Computed values

PBEsol run on TaWMo2Si8 in I-4m2 finished: heat of formation = -0.53 eV per atom